SrS3 (Aea2, #41) by r2SCAN and r2SCAN+rVV10 → largest ωLO among the polar modes 483 cm⁻¹
Ge3SiO8 (P3221, #154) by DFT-r2SCAN → average on-site force constant of Ge 616 N/m, average on-site force constant of Si 740 N/m, average on-site force constant of O 340 N/m
BaLaCuSe3 (Cmcm, #63) by HSE06+SOC → intrinsic Seebeck coefficient at 900 K -445 μV/K
Sr4V2O9 (P-3c1, #165) by DFT-r2SCAN (remark: has imaginary modes; without LO-TO splitting) → highest optical phonon frequency at Γ 743 cm⁻¹
Sr2Pb2DyCu3O8 (P4/mmm) by DFT-r2SCAN → total mag. moment w/o 4f contribution 0.00 μB per formula unit
Ag3VTe4 (P-43m, #215) by r2SCAN+rVV10 → volume 31.5 Å³ per atom
Mg3NF3 (Pm-3m, #221), mobile holes (h⁺) by r2SCAN+SOC → thermoelectric power at 300 K and a carrier density of 1e+18 cm⁻³ 675 μV/K, thermoelectric power at 300 K and a carrier density of 1e+19 cm⁻³ 477 μV/K, thermoelectric power at 300 K and a carrier density of 1e+20 cm⁻³ 283 μV/K, thermoelectric power at 300 K and a carrier density of 1e+21 cm⁻³ 115 μV/K
MgZnNiTi3O9 (P3) by r2SCAN+U and HSE06 → largest ωLO among the polar modes 801 cm⁻¹
InGeNbO6 (P42nm, #102) by DFT-r2SCAN → peak electromechanical coupling k² of the shear thickness mode 1.8 %, maximum e31,f 0.63 C/m², (e31,f²/ε)_max 1.9 GPa
Sr6YAl(BO3)6 (R-3), holes by r2SCAN+SOC (remark: The holes are so heavy that they may hop rather than move in bands, which the calculation assumes) → thermoelectric power at 300 K and a carrier density of 1e+18 cm⁻³ 791 μV/K, thermoelectric power at 300 K and a carrier density of 1e+19 cm⁻³ 592 μV/K, thermoelectric power at 300 K and a carrier density of 1e+20 cm⁻³ 394 μV/K, thermoelectric power at 300 K and a carrier density of 1e+21 cm⁻³ 195 μV/K
Bi2MgSe4 (R-3m) by r2SCAN+SOC (remark: The undoped crystal's own electrons and holes change the coefficient by 10 μV/K or more up to 10¹⁸ per cm³ at 600 K and up to 10¹⁹ at 900 K, and the second set's often at heavier doping and lower temperature too. Those values, of which some even have their sign reversed, hang on the gap, and on giving electrons and holes the same relaxation time. r2SCAN usually makes a gap too narrow. HSE06 gives these bands a gap of 0.51 eV) → ratio of electrical conductivity to relaxation time at 300 K without doping 0.00046 ×10¹⁸ per Ω m s, ratio of electrical conductivity to relaxation time at 600 K without doping 0.052 ×10¹⁸ per Ω m s, ratio of electrical conductivity to relaxation time at 900 K without doping 0.32 ×10¹⁸ per Ω m s
CsLuW2O8 (P2/c), electrons by r2SCAN+SOC (remark: The electrons are so heavy that they may hop rather than move in bands, which the calculation assumes) → largest ratio of power factor to scattering time at 300 K 7.7 ×10¹⁰ W/(m K² s), largest ratio of power factor to scattering time at 600 K 9.9 ×10¹⁰ W/(m K² s), largest ratio of power factor to scattering time at 900 K 9.1 ×10¹⁰ W/(m K² s)